First-principles data

| Formula | System | Theory | Remark | TS energy shift, covered minus clean surface, gas-referenced [eV] |
|---|---|---|---|---|
| SiH3Cl* → SiH2Cl* + H* step on Si-terminated TaSi2(10-12) at a CH3 precoverage of 7.9 nm⁻² | 1.53 nm² surface supercell | rev-vdW-DF2 | this method missed its lab check on clean surfaces' barriers; the layer has a lower arrangement that the search missed; the surface itself rearranges | 0.61 |
| the reaction H2O* → OH* + H* on Ir(111) precovered with 1.9 (Cp) per nm² | 1.61 nm² cell | rev-vdW-DF2 | this method missed its lab check on clean surfaces' barriers; the layer has a lower arrangement that the search missed; counts from the reactant's rearranged layer; the top may be too high, as its layer is in a higher form than the reactant's; it binds differently on the clean surface; the clean surface's cell may differ in width | 0.08 |
| elementary step CH3CH(CH3)OH(ad) → CH3C(CH3)OH(ad) + H(ad) on acac-modified Rh(111) (ligand density 1.9 nm⁻²) | 1.57 nm² cell, acac: acetylacetonate | rev-vdW-DF2 | this method missed its lab check on clean surfaces' barriers; the barrier may be too high, as the path starts above the reactants' lowest state; the clean surface's cell may differ in width | 0.08 |
| H2(ads) → 2 H(ads) on the Ru(0001) surface with a preadsorbed Me-amd coverage of 1.9 nm⁻² | 1.59 nm² cell, Me-amd: N,N'-dimethylacetamidinate | optB88-vdW//rev-vdW-DF2 | the same calculation in rev-vdW-DF2 missed its lab check on clean surfaces' barriers; the clean surface's cell may differ in width | 0.02 |
| reaction SiH3CH3* → CH3* + SiH3* on Ni-terminated δ-Ni2Si(100) (axes b < a < c) precovered with 13.4 Si per nm² | 1.05 nm² surface supercell | r²SCAN+rVV10//rev-vdW-DF2 | the same calculation in rev-vdW-DF2 missed its lab check on clean surfaces' barriers; the surface itself rearranges; it binds differently on the clean surface; the clean surface's value is doubtful | 2.08 |
| reaction Mo(C6H6)2* + O* → Mo(cyclo[CCHCHCHCHCH])(C6H6)* + OH* on Mo(110) precovered with 9.1 O per nm² | 1.75 nm² surface supercell | RPBE//rev-vdW-DF2 | the barrier may be far too high, as the path may not begin at the reactant's lowest pose; the clean surface's cell may differ in width | 1.06 |
| reaction H2* → 2 H* on Si-terminated PtSi(011) (axes b < a < c) precovered with 15.8 Si per nm² | 1.58 nm² surface supercell | RPBE//rev-vdW-DF2 | the search may have missed a lower arrangement of the layer; the clean surface was searched harder than the layer | 0.29 |
| reaction SiHCl3* → SiCl3* + H* on Ru/Si-terminated CsCl-type RuSi(110) with 16.5 Ru per nm² preadsorbed | 0.97 nm² surface supercell | optB88-vdW//rev-vdW-DF2 | the same calculation in rev-vdW-DF2 missed its lab check on clean surfaces' barriers; the program warned about an electronic state; the clean surface's value is doubtful; the saddle is mainly another motion than the bond's breaking | -0.20 |
| H transfer to the surface (SiHCl3* → SiCl3* + H*) on the Si-terminated Mo3Si(110) slab with a preadsorbed N layer of 11.8 atoms nm⁻² | 1.35 nm² surface supercell | rev-vdW-DF2 | this method missed its lab check on clean surfaces' barriers; the layer has a lower arrangement that the search missed; the surface itself rearranges; counts from the reactant's rearranged layer; may include a further rebuilding of the surface; it binds differently on the clean surface; the clean surface's value is doubtful | 0.55 |
| the reaction MoCl4* + Si* → MoCl3* + SiCl* on Si-terminated tetragonal MoSi2(112) precovered with 16.9 Si per nm² | 1.24 nm² cell | optB88-vdW//rev-vdW-DF2 | the same calculation in rev-vdW-DF2 missed its lab check on clean surfaces' barriers; the layer has a lower arrangement that the search missed; the surface itself rearranges; the layer rearranges into a lower form than its reference; the clean surface's value is doubtful | -0.26 |
| the reaction TiCpCl3* → TiCl3* + (Cp)* on Si-terminated C54-TiSi2(111) precovered with 3.3 (Cp) per nm² | 1.82 nm² cell | rev-vdW-DF2 | this method missed its lab check on clean surfaces' barriers; only an estimate, as no saddle converged; the clean surface's cell may differ in width | 1.64 |
| reaction NiCp2* → Ni(Cp)* + (Cp)* on Ni/Si-terminated NiSi(111) precovered with 3.9 I per nm² | 1.54 nm² surface supercell | optB88-vdW//rev-vdW-DF2 | the same calculation in rev-vdW-DF2 missed its lab check on clean surfaces' barriers; the layer rearranges into a higher form than its reference, and a lower one may exist; DFT didn't follow the whole path; the clean surface's value is doubtful | 0.24 |